Computed values

barium copper silicide (Ba2CuSi) [R3m, no. 160] was studied in r²SCAN, where its mean atomic volume equals 37.3 Å³/atom.

La2CrCoO6 [R-3] was studied in PBEsol (remark: doubtful), where its mean atomic volume equals 11.1 Å³/atom.

Within PBEsol+U, calcium scandium zirconium oxide (CaSc2ZrO6) [R-3, no. 148] is found to have a mean atomic volume of 13.9 Å³/atom.

ordered W0.125Mo0.875 [I4/mmm, no. 139] was studied in PET-OMat-S (machine-learned potential), where its mean atomic volume equals 15.8 Å³/atom.